DFT results

Calculations on monoclinic Cd$_3$Te$_2$Se [Cc] with r2SCAN+rVV10 yield a Cd 4d orbital occupancy per atom of 10, a cadmium 4d band centre (filled states only, valence band top at zero) of -8.21 eV, a Te 5s orbital occupancy per atom of 1.9, a tellurium 5s band centre (filled states only, valence band top at zero) of -10.69 eV, a Te 5p orbital occupancy per atom of 5.1 and a tellurium 5p band centre (filled states only, valence band top at zero) of -1.88 eV.